We ran LAK on r2SCAN geometries on a Zn atom (bonded to 3 O; 3.03 Å from the defect) at an O vacancy holding one H (charge +1; as H on metal; the missing O was bonded to 3 In; nearest metals In at 2.2 Å, In at 2.2 Å, In at 3.0 Å, Zn at 3.2 Å and In at 3.7 Å) in reduced-density amorphous InGaZnO₄ (ρ = 4.75 g cm⁻³) (remark: such values missed their lab check; a learned potential made the glass) and found that its C_Q(⁶⁷Zn) is 54.5 MHz.